- ordered Hg₀.₇₅Zn₀.₂₅Se₀.₅Te₀.₅ (space group R3m): PET-MAD-S 1.6 (machine-learned potential) (remark: without LO-TO splitting) top optical phonon 188 cm⁻¹
- chalcopyrite CuGaSe₂: PET-OMat-S+D3(BJ) (machine-learned potential) (remark: without LO-TO splitting) top optical phonon 245 cm⁻¹ [lab value: highest zone-centre phonon = 273 cm⁻¹ (chalcopyrite, single crystal, E mode, Raman)]
- Sc₂RuAl (space group P4/mmm), under an applied pressure of 1.5 GPa: PET-OMat-S (machine-learned potential) (remark: without LO-TO splitting) top optical phonon 323 cm⁻¹
- ordered Mg₀.₄Zn₀.₆S₀.₂Se₀.₈ (space group R3m), +1.6% (10-10) biaxial strain: PET-OMat-S (machine-learned potential) (remark: without LO-TO splitting) top optical phonon 316 cm⁻¹
- LiCu₂SbS₄ (space group I-42m): SevenNet-0 (machine-learned potential) (remark: without LO-TO splitting) top optical phonon 331 cm⁻¹
- SrPbFeBiO₆ (space group F-43m): DFT-PBEsol (remark: not the ground state; without LO-TO splitting) top optical phonon 609 cm⁻¹
- In2Te5 (space group I4/m), -3% biaxial strain in the (001) plane: HSE12s (remark: without LO-TO splitting) top optical phonon 197 cm⁻¹
- ZrV₅O₃ (space group P31m): PET-OMat-S (machine-learned potential) (remark: without LO-TO splitting) top optical phonon 448 cm⁻¹